{"compound": "thermal ALD of ruthenium on Ru(0001) with RuOF4 as the precursor, followed by NH3 and then H2", "system": "doses: 10 Pa for 2 s then 100 Pa for 10 s then 100 Pa for 10 s, with 5 s purges", "method": "a mean-field microkinetic model on optB88-vdW//rev-vdW-DF2 (worse than guessing on published processes)", "remark": "this model missed its lab check; depends on steps whose barriers are unknown; no growth of Ru; that may be false, as this functional puts deposition too far uphill; the outcome rests on a by-product's vapour pressure, which is very unsure; a gap in growth may be false, as a full layer can jam in the model", "net GPC (Ru, 200 °C) [atoms/nm²]": 0.00}